| compound | space group | case | theory | remark | result |
|---|---|---|---|---|---|
| amorphous indium zinc oxide with an atomic In:Zn ratio of 5:1 | - | Zn atom (bonded to 5 O at 1.99 to 2.25 Å), defect-free, quenched sample 2 | HSE06 on r2SCAN geometries | such values missed their lab check; a learned potential made the glass | ⁶⁷Zn quadrupolar coupling constant C_Q 21.6 MHz |
| AlH2(Me-amd) adsorbed on Al-terminated θ-CuAl2(001) | - | Me-amd: N,N'-dimethylacetamidinate | rev-vdW-DF2 | - | maximum C-N bond length within the adsorbate 1.53 Å; intramolecular C–C bond length of the adsorbed species 1.52 Å; maximum Al-H bond length within the adsorbate 1.75 Å |
| amorphous InGaZnO4 quenched at 3 K/ps | - | Ga atom (bonded to 4 O; 2.46 Å from the defect) at interstitial H (charge +1; as a hydroxyl; nearest metals Ga at 2.5 Å, Ga at 2.6 Å, In at 2.6 Å, In at 2.7 Å and In at 2.7 Å) | DFT-r2SCAN | such values missed their lab check; a learned potential made the glass | ⁷¹Ga quadrupole coupling C_Q (eQV_zz/h) 14.9 MHz; EFG asymmetry parameter η 0.77 |
| pristine Cu(111) | - | surface Cu atom (bonded to 9 Cu, and to Cl of the adsorbate; level with the adsorbate-free surface's top heavy atom; one of 6 alike) beside reacted GeCl2 (split into Ge (on Cu) and 2 × Cl (on Cu)), coverage 1.14 per nm² | RPBE ΔSCF on r2SCAN+rVV10 geometries | its lab check passed, but had no case like this; other products may be lower | Cu 2p3/2 BE (vs. EF, one-point calibration to experiment) 932.61 eV; Cu 2p3/2 CLS relative to the substrate component -0.20 eV |
| amorphous In-Ga-Zn-O (In:Ga:Zn = 5:1:6) | - | O atom (bonded to 2 In and 2 Zn; to 1 In and 2 Zn without the defect; 2.81 Å from the defect) at an O vacancy holding one H (charge -1; as H on metal; the missing O was bonded to 2 In and 2 Zn; nearest metals Zn at 2.0 Å, Zn at 2.1 Å, In at 2.1 Å, In at 2.3 Å and In at 3.7 Å) | DFT-r2SCAN | not checked against measurements; a learned potential made the glass; metals trap two of the electrons, and in HSE06 such forms are almost never as stable as charge +1; includes a lasting rearrangement of the glass; without the cell's charged background, about 0.2 eV higher per unit of positive charge; with the core hole its sign may differ | initial-state contribution to the O 1s binding energy shift from the average over O atoms in the defect-free film -0.01 eV; initial-state contribution to the O 1s binding energy shift, referenced to the same atom with no defect present 0.24 eV |
| gaseous TiCp(NH2) | - | name: amido(cyclopentadienyl)titanium | binary-encounter-Bethe (BEB) theory on Hartree-Fock orbitals with an ωB97M-V threshold | not checked against measurements; Hartree-Fock's electronic state may differ from DFT's | total cross section for ionization by electron impact at 8 eV 0.240 Å²; total cross section for ionization by electron impact at 10 eV 0.838 Å²; total cross section for ionization by electron impact at 12 eV 2.04 Å²; total cross section for ionization by electron impact at 15 eV 3.80 Å²; total cross section for ionization by electron impact at 20 eV 7.34 Å²; total cross section for ionization by electron impact at 30 eV 12.4 Å² |
| Zr segregated at the Σ5 (210)[001] symmetric tilt grain boundary in bcc Mo | - | one solute atom per 0.89 nm² | DFT-r2SCAN | not checked against measurements | surface segregation energy from a substitutional site in bulk Mo, solute at its most stable site on either fracture surface (negative if bound) -1.29 eV |
| clean (001) surface of monoclinic HfO2 | - | ordered monolayer of the sulfonic acid C18H38O3S (R-SO3H → RSO3* + H*, R = octadecyl, H* on a surface anion), 3.79 molecules per nm², 1 per cell | BEEF-vdW on rev-vdW-DF2 geometries | this kind of calculation missed its lab check; such changes were mostly too negative | work function shift relative to the uncoated surface, from the vacuum potential step in the absence of band bending -1.20 eV |
| freestanding 2H-MoS2 (monolayer, 2% biaxial tensile strain) with one adsorbed Au atom | - | - | rev-vdW-DF2 | such values missed their lab check | (1+/0) charge transition level above the VBM 0.27 eV; (1+/0) charge transition level below the CBM 1.04 eV; absolute (+1/0) transition level (vacuum level = 0) -5.78 eV; (0/1-) charge transition level above the VBM 1.46 eV; (0/1-) charge transition level below the CBM -0.15 eV; absolute (0/-1) transition level (vacuum level = 0) -4.59 eV |
| short-circuited TiN(111)/AlN(0001)/TiN(111) capacitor with a wurtzite film and Ti-terminated electrodes | - | 16 cation planes thick, rock-salt TiN strained to fit the film, abrupt single-domain model, planes counted from the interface that the polarization points away from | r2SCAN+rVV10 | not checked against measurements | layer-resolved out-of-plane cation–anion polar shift (cation layer 13) 0.59 Å; layer-resolved out-of-plane cation–anion polar shift (cation layer 14) 0.59 Å; layer-resolved out-of-plane cation–anion polar shift (cation layer 15) 0.59 Å; layer-resolved out-of-plane cation–anion polar shift (cation layer 16) 0.63 Å |
| a-SiO2 (4.1 OH/nm²) | - | reaction [C7H17NO2Si]H* + Ru(EtCp)2 → [C7H17NO2Si]Ru(EtCp)* + EtCpH (Ru(EtCp)2 = bis(ethylcyclopentadienyl)ruthenium) at a full inhibitor layer of (3-aminopropyl)triethoxysilane (bound by APTES + H* → SiC7H18NO2* + C2H6O; 1.4 per nm²), less one molecule per cell,, 1.45 nm² cell | r2SCAN+rVV10 | an unconfirmed saddle; one patch of a glass that a learned potential made; the slab has a lower form | dTS(H–C), reacting atoms 1.26 Å; dTS(Ru–N), reacting atoms 2.10 Å; dTS(N–H), reacting atoms 1.46 Å; d(Ru–C)_TS, shortest of 5 reacting pairs 2.15 Å; reacting ruthenium–carbon distance at the transition state, longest of 5 2.91 Å |
| 4H-SiC | - | K-on-C substitution, on the 2b site with 4 Si neighbours at a mean 1.88 Å | DD-RSH-CAM | a charge may not be stable | (1+/0) charge transition level above the VBM 2.39 eV; (1+/0) charge transition level below the CBM 0.95 eV; (0/1-) charge transition level above the VBM 2.51 eV; (0/1-) charge transition level below the CBM 0.83 eV |
| (10-11) twin GB in MoP (WC prototype) | - | - | r2SCAN + Landauer transport | this method missed its lab check on pure metals' clean boundaries; may not be converged | ASR (area-specific resistance) 1.45 fΩ m²; 1 − T̄ (T̄ = mean electron transmission probability) 49.8 %; area-normalised Landauer conductance, G/A 0.3439 ×10¹⁵ S/m² |
| excess Mo atom in non-crystalline Si4O5N2 | - | charge +1, mean over cells' lowest sites | DFT-r2SCAN | this method missed its lab check; a learned potential made the glass | distance between Mo and the closest atom 1.98 Å |
| pristine TiN (100) facet | - | Ta atom (bonded to 5 N, and to N of the surface) of intact adsorbed Ta(NMe2)5, coverage 0.86 per nm² | PBEsol ΔSCF on r2SCAN+rVV10 geometries | its lab check passed, but had no case like this; its calibration, in a metal, may not carry over; less sure for a transition metal in a compound | Ta 4f7/2 BE (vs. EF, one-point calibration to experiment) 24.14 eV |
| rutile TiO2 with 2 Zn for Ti and 4 Ta for Ti in 12 formula units | - | lowest arrangement found, stress-free, space group Cmm2, the ideal rutile cell's axes a ≤ b | DFT (LDA) | not checked against measurements | unit-cell dimension a 4.621 Å; unit cell parameter b 4.621 Å; cell parameter along the c axis 2.995 Å; volume per f.u. 31.98 Å^3; maximum lattice angle deviation from 90° 0.2 deg |
| Cs + Pb system (two neutral atoms in free space) | - | lowest electronic state found, relative to the separate atoms | scalar-relativistic MP2 | not checked against measurements | two-body interaction energy at 0.45 Å separation 6650.7 eV; two-body interaction energy at 0.5 Å separation 4847.5 eV; two-body interaction energy at 0.6 Å separation 2714.8 eV; two-body interaction energy at 0.7 Å separation 1589.2 eV; two-body interaction energy at 0.8 Å separation 981.7 eV; two-body interaction energy at 0.9 Å separation 621.4 eV |
| *CH3C(C)(CH3)NH2 → *CH3C(C)(CH2)NH2 + *H over Co(0001) | - | - | rev-vdW-DF2 | not checked against measurements | reaction energy for separately adsorbed reactants and products 0.30 eV |
| native copper oxide modeled as Cu2O(100) with 5.6 bridging OH nm⁻² | - | reaction O-H* + Ru(tmm)(CO)3 → O-Ru(CO)3(tmm·H)* (Ru(tmm)(CO)3 = tricarbonyl(trimethylenemethane)ruthenium) at a full inhibitor layer of ethanol (bound by EtOH + OH* → C2H5O* + H2O; 5.6 per nm²), less one molecule per cell,, 1.43 nm² cell | HSE06-D3(BJ)//r2SCAN+rVV10 | not checked against measurements | saddle-point energy relative to the isolated reactants 1.68 eV; surface reaction barrier starting from the adsorbed state 2.36 eV; ETS(inhibited) − ETS(uninhibited), each at its best site 1.37 eV; ΔE, separated reactants → adsorbed products 1.14 eV |
| gas-phase silylation InCp + SiH4 → In(SiH3) + CpH | - | - | PW6B95-D3(BJ)//ωB97X-D3(BJ) | not checked against measurements | enthalpic barrier at 298 K from infinitely separated reactants along the singlet reaction path 194.5 kJ mol⁻¹ |
| electron-attachment-induced fragmentation of vapor-phase SbOCl into SbCl⁻ and neutral O | - | - | CCSD(T)//ωB97X-D3(BJ) | not checked against measurements | thermochemical onset at 0 K 3.03 eV |
| SmAlO3 with the perovskite structure | - | stress-free, space group Pnma, pseudocubic axes a ≤ b ≤ c, single domain at 0 K and fixed strain | DFT (LDA) | - | static dielectric constant along a 17.4; static relative permittivity along the b axis 19.0; static dielectric constant along c 19.0 |
| Pd2 Si1 | P-62m, no. 189 | freestanding 0.19-nm-thick (0001)-oriented thin film, 1 atomic layer, both faces Pd/Si-terminated and cut 1.75 Å above the next Pd/Si layer, 300 K, current along [1-100] | PBEsol + non-self-consistent spin-orbit coupling on rescaled r2SCAN geometries | not checked against measurements | ballistic-limit G/W 2.85 G₀/nm; G_ballistic/A 1.14 ×10¹⁵ S/m²; ballistic G/A as a fraction of the bulk value 3.33; σ/σ_bulk in the constant relaxation time approximation with τ = τ_bulk 3.81 |
| a-In2O3 | - | In atom (bonded to 5 O; to 6 O without the defect; 2.80 Å from the defect) at an O vacancy holding one H (charge +1; as H on metal; the missing O was bonded to 3 In; nearest metals In at 2.3 Å, In at 2.7 Å, In at 2.8 Å, In at 2.8 Å and In at 3.6 Å) | HSE06 on r2SCAN geometries | such values missed their lab check, which had only other elements; a learned potential made the glass | nuclear quadrupole interaction constant C_Q(¹¹⁵In) 389 MHz |
| bare Ru(0001) surface | - | bis(2,4-dimethylpentadienyl)ruthenium adsorbed on a full inhibitor layer of acetylacetone (enol) (bound by Hacac → C5H7O2* + ½ H2; 2.5 per nm²), less one molecule per cell,, 1.57 nm² cell | optB88-vdW//r2SCAN+rVV10 | not checked against measurements | molecular E_ads, negative for exothermic adsorption -1.20 eV |
| the aqueous cleavage of the Si-O bond of Si(OSiH3)2(CH3)-OSiH3 (a cluster model of a low-k organosilicate) by water (helped by H2PO4⁻) | - | 3 further explicit waters, etchant at 1 mol/L, associative path | ωB97M-V/SMD//B3LYP-D4 | this method missed its lab check | relative electronic energy of the product complex (separated reactants set to zero) -31.8 kJ mol⁻¹ |
| amorphous In-Ga-Zn-O (In:Ga:Zn = 4:2:3) | - | O atom (bonded to 1 In, 1 Ga and 1 Zn; 3.85 Å from the defect) at interstitial H (charge -1; as a hydroxyl; nearest metals Zn at 2.5 Å, In at 2.5 Å, In at 2.5 Å, In at 2.7 Å and Zn at 2.9 Å) | LAK on r2SCAN geometries | such values missed their lab check; a learned potential made the glass; it may ionize in a larger cell; metals trap two of the electrons, and in HSE06 such forms are almost never as stable as charge +1 | ¹⁷O NMR quadrupolar coupling parameter C_Q 2.80 MHz |
| amorphous Ga-Zn oxide (Ga:Zn = 1:2) | - | O atom (bonded to 4 Zn; 3.61 Å from the defect) at interstitial H (charge -1; as a hydroxyl; nearest metals Zn at 2.5 Å, Zn at 2.7 Å, Zn at 2.8 Å, Ga at 2.9 Å and Ga at 3.0 Å) | DFT-r2SCAN | not checked against measurements; a learned potential made the glass; it may ionize in a larger cell; metals trap two of the electrons, and in HSE06 such forms are almost never as stable as charge +1; without the cell's charged background, about 0.2 eV higher per unit of positive charge; with the core hole its sign may differ | initial-state contribution to the O 1s binding energy shift from the average over O atoms in the defect-free film -0.47 eV; initial-state contribution to the O 1s binding energy shift, referenced to the same atom with no defect present 0.01 eV |
| reaction 13/4 IrSi(s) + [IrCl3]2(g) → 7/4 Ir3Si(s) + 3/2 SiCl4(g) | - | - | r2SCAN+rVV10//rev-vdW-DF2 | this method missed its lab check, putting depositions too far uphill | electronic reaction energy ΔEr -6.82 eV; free energy of reaction, ΔGr, at 200 °C and a partial pressure of 1 bar for each gas -6.98 eV; free energy of reaction, ΔGr, at 300 °C and a partial pressure of 1 bar for each gas -7.01 eV; free energy of reaction, ΔGr, at 400 °C and a partial pressure of 1 bar for each gas -7.03 eV |
| the gas-phase reaction SiH3OH → SiHOH + H2 | - | - | r2SCAN+rVV10//PBE0-D3(BJ) | not checked against measurements | enthalpy of reaction at 298 K 198.8 kJ mol⁻¹ |
| ordered Hf0.5Zr0.5O2 | Pc, no. 7 | Ga-on-Hf substitution, an ordered alloy, in its lowest form at each charge | DFT-HSE06 | not checked against measurements | change in charged-state formation energy at EF = VBM, q = -1, hydrostatic ΔV/V = -1.5% -9 meV; change in charged-state formation energy at EF = VBM, q = -1, hydrostatic ΔV/V = +1.5% -2 meV; strain-induced shift in formation energy under -2% in-plane biaxial strain on (001), q = -1, EF = E_VBM -88 meV; strain-induced shift in formation energy under +2% in-plane biaxial strain on (001), q = -1, EF = E_VBM -62 meV; formation energy change ΔE_form at the VBM for defect charge -1 (uniaxial stress ∥ [100], -1% strain) -3 meV; formation energy change ΔE_form at the VBM for defect charge -1 (uniaxial stress ∥ [100], +1% strain) -12 meV |
| bare, distorted (100) surface of cubic TaN | - | surface Ta atom (bonded to 5 N, and to C of the adsorbate; 0.5 Å below the adsorbate-free surface's top heavy atom) beside reacted acetylacetone (enol) (split into C5H7O (on Ta) and OH (on Ta)), coverage 0.65 per nm² | r2SCAN+rVV10 | the thin slab distorts; the surface is metastable, as it has a lower form; other products may be lower | distance from Ta to its nearest bonded N neighbour 2.23 Å; Ta-N bond length (max) 2.42 Å; Ta–C(ads) bond length 2.13 Å |